* Al$_{5}$GaNAs$_{5}$ (P3m1, No. 156): PBEsol volume 21 Å³/atom
* Ga$_{3}$ZnBa (I4mm, No. 107): HSE06 calculated band gap E$_{g}$ 0.0 eV
* InVO4 (Cmcm): LDA calculated band gap E$_{g}$ 3.2 eV
* Cu$_{2}$PdFe (P4mm, No. 99), -2% strain applied along the [100] axis: LDA density of electronic states g(E) within roughly 0.2 eV on either side of the Fermi level 0.642 states/eV per atom, ⟨v$_{F}$⟩ 4.095 10⁵ m/s, spin polarisation in the vicinity of the Fermi level -44.79 %, max. atomic spin moment m$_{s}$ 2.637 Bohr magnetons
* wurtzite CdO (P6$_{3}$mc, No. 186), +1.5% (10$\bar{1}$0) biaxial strain: PBEsol lowest Γ-point phonon frequency excluding acoustic modes (imaginary reported as negative) 53.21 cm-1
* Nb$_{3}$HfP$_{2}$ (I4mm, No. 107): HSE06 density of electronic states g(E) within roughly 0.2 eV on either side of the Fermi level 0.484 states/eV per atom
* HfTa2Al4 (I4/mmm): rev-vdW-DF2 ΔH$_{f}$ -0.3 eV/atom
* Bi$_{2}$SrS$_{6}$ (P$\bar{3}$1m, No. 162), +1% strain applied along the [1$\bar{1}$00] axis: mBEEF volume 29 Å³/atom
* GeSi$_{3}$ (R$\bar{3}$, No. 148), -0.5% (0001) biaxial strain: r2SCAN cell parameter a 9.461 Å, lattice parameter c 5.822 Å, density ρ 3.463 g/cm³, mean nearest-neighbour (NN) spacing 2.343 Å, shortest center-to-vertex distance in the Si coordination polyhedron 2.314 Å, longest Si bond length in the first coordination shell 2.436 Å
* Fe$_{6}$Mo$_{2}$CrSi$_{3}$ (Immm, No. 71): PBEsol density of electronic states g(E) within roughly 0.4 eV on either side of the Fermi level 0.912 states/eV per atom, spin polarisation in the vicinity of the Fermi level 68.25 %, maximum zone-centre vibrational frequency of the computational cell 382.0 cm-1, max. atomic spin moment m$_{s}$ 1.506 Bohr magnetons
* MoSi2-type AlAu$_{2}$: PBEsol calculated band gap E$_{g}$ 0.0 eV; vs experimental value: AlAu2 (phase not stated): band gap = 0 eV (metallic, no gap)
* D019 GaFe$_{3}$, uniaxial strain ∥ [0001]: +1.6%, transverse dimensions constant: PBEsol net spin moment 1.6 Bohr magnetons per atom
* Al$_{4}$GaN$_{5}$ (Immm, No. 71): SCAN (remark: doubtful: it includes the strain energy of another functional's geometry) ΔH$_{f}$ -1.3 eV/atom
* ZnSiSe$_{3}$ (R$\bar{3}$, No. 148): HSE06+D3(BJ) ΔH$_{f}$ -0.5 eV/atom
* BiInRb$_{2}$Cl$_{6}$ (R3, No. 146): PBEsol Debye temperature from elastic constants 124.9 K
* ZnHg$_{3}$CdTe$_{5}$ (R3m, No. 160): Stillinger-Weber (force field) lowest Γ-point phonon frequency excluding acoustic modes (imaginary reported as negative) 22.83 cm-1